Computed values

Crystal & Theory & Formation energy relative to the atom in crystalline Si [eV] \\
\hline
Si hopping along Si⁰-Si²⁺-O at a Si(110)/SiO2 interface, model D (entry 25: Si-Si 2.35 Å, Si-O-Si 134°) & r2SCAN (CP2K, on a learned potential's structure, mesh: 2) & 2.49 \\